First-principles data

HfCl4 adsorbed on a full inhibitor layer of bis(dimethylamino)dimethylsilane (bound by SiMe2(NMe2)2 + H* → SiC4H12N* + C2H7N; 2.0 per nm²) on β-Si3N4(0001) surface with OH and NH densities of 6.0 and 6.0 nm⁻², respectively (1.50 nm² supercell, gas pressure 10 Pa) was studied in transition-state theory on optB88-vdW//r²SCAN+rVV10 (remark: not checked against measurements; the slab has a lower form; with estimated vibrations), where its log10(equilibrium coverage) of the molecularly adsorbed species at 250 °C, as a fraction of sites and with reactions neglected equals -5.8.

Within transition-state theory on HSE06-D3(BJ)//r²SCAN+rVV10, trimethylgallium adsorbed on a-Al2O3 (7.2 OH/nm²) (1.11 nm² supercell, gas pressure 10 Pa) (remark: not checked against measurements; includes a surface proton's move; one patch of a glass that a learned potential made; the slab has a lower form) is found to have a log10(equilibrium coverage) of the molecularly adsorbed species at 250 °C, as a fraction of sites and with reactions neglected of -2.1.

RuO4 adsorbed on a full inhibitor layer of acetylacetone (enol) (bound by Hacac → C5H7O2* + ½ H2; 2.7 per nm²), less one molecule per cell, on Cu(111) (clean surface) (1.48 nm² supercell, gas pressure 10 Pa) was studied in transition-state theory on rev-vdW-DF2//r²SCAN+rVV10 (remark: not checked against measurements; the inhibitors move aside, over an unknown barrier; with estimated vibrations), where its log10(equilibrium coverage) of the molecularly adsorbed species at 250 °C, as a fraction of sites and with reactions neglected equals 0.0.

Within transition-state theory on r²SCAN+rVV10, bis(ethylcyclopentadienyl)ruthenium adsorbed on a full inhibitor layer of hexanethiol (bound by HexSH → C6H13S* + ½ H2; 5.6 per nm²) on clean TiN(100) (1.78 nm² supercell, gas pressure 10 Pa) (remark: not checked against measurements; its electronic state is in doubt; with estimated vibrations) is found to have a log10(equilibrium coverage) of the molecularly adsorbed species at 250 °C, as a fraction of sites and with reactions neglected of -10.6.

Within transition-state theory on optB88-vdW//r²SCAN+rVV10, triisobutylaluminium adsorbed on W(110) (clean surface) (1.48 nm² supercell, gas pressure 10 Pa) (remark: not checked against measurements) is found to have a log10(equilibrium coverage) of the molecularly adsorbed species at 250 °C, as a fraction of sites and with reactions neglected of 0.0.

Within transition-state theory on r²SCAN+rVV10, isopropoxodimethylaluminium adsorbed on Ru(0001) (clean surface) (1.01 nm² supercell, gas pressure 10 Pa) is found to have a log10(equilibrium coverage) of the molecularly adsorbed species at 250 °C, as a fraction of sites and with reactions neglected of 0.0.

Si3H8 adsorbed on SiO2 (amorphous, dried, strained exposed Si, 1.4 free OH/nm²) (1.45 nm² supercell, gas pressure 10 Pa) was studied in transition-state theory on HSE06-D3(BJ)//r²SCAN+rVV10 (remark: not checked against measurements; one patch of a glass that a learned potential made; the slab has a lower form), where its log10(equilibrium coverage) of the molecularly adsorbed species at 250 °C, as a fraction of sites and with reactions neglected equals -6.7.

Within transition-state theory on r²SCAN+rVV10, methoxo(methyl)bis(methylcyclopentadienyl)hafnium adsorbed on a full inhibitor layer of aniline (bound by aniline + OH* → C6H6N* + H2O; 4.2 per nm²), less one molecule per cell, on amorphous HfO2 with 6.7 OH per nm² (1.19 nm² cell, gas at 10 Pa) (remark: not checked against measurements; one patch of a glass that a learned potential made; with estimated vibrations) is found to have a log10(equilibrium coverage) of the molecularly adsorbed species at 250 °C, as a fraction of sites and with reactions neglected of -7.0.

Bis(ethylcyclopentadienyl)ruthenium adsorbed on a full inhibitor layer of bis(dimethylamino)dimethylsilane (bound by SiMe2(NMe2)2 + 2 H* → SiC4H13N* + C2H7N; 2.0 per nm²) on OH-terminated a-WO3 (4.1 OH/nm²) as a model for tungsten native oxide (1.46 nm² supercell, gas pressure 10 Pa) was studied in transition-state theory on optB88-vdW//r²SCAN+rVV10 (remark: not checked against measurements; one patch of a glass that a learned potential made; with estimated vibrations), where its log10(equilibrium coverage) of the molecularly adsorbed species at 250 °C, as a fraction of sites and with reactions neglected equals -5.1.

Tricarbonyl(1,3-cyclohexadiene)ruthenium adsorbed on amorphous TiO2 with 4.1 OH per nm² (1.46 nm² cell, gas at 10 Pa) was studied in transition-state theory on ωB97M-V//r²SCAN+rVV10 (remark: not checked against measurements; one patch of a glass that a learned potential made), where its log10(equilibrium coverage) of the molecularly adsorbed species at 250 °C, as a fraction of sites and with reactions neglected equals -5.7.

HfCl4 adsorbed on a full inhibitor layer of butanethiol (bound by BuSH → C4H9S* + H*; 2.5 per nm²) on clean TiC(100) (1.21 nm² supercell, gas pressure 10 Pa) was studied in transition-state theory on rev-vdW-DF2//r²SCAN+rVV10 (remark: not checked against measurements; with estimated vibrations), where its log10(equilibrium coverage) of the molecularly adsorbed species at 250 °C, as a fraction of sites and with reactions neglected equals 0.0.

HfCl4 adsorbed on a full inhibitor layer of bis(dimethylamino)dimethylsilane (bound by SiMe2(NMe2)2 + H* → SiC4H12N* + C2H7N; 2.3 per nm²), less one molecule per cell, on monoclinic ZrO2(-111), hydroxylated (4.5 bridging OH per nm²) (1.33 nm² supercell, gas pressure 10 Pa) was studied in transition-state theory on r²SCAN+rVV10 (remark: not checked against measurements; with estimated vibrations), where its log10(equilibrium coverage) of the molecularly adsorbed species at 250 °C, as a fraction of sites and with reactions neglected equals 0.0.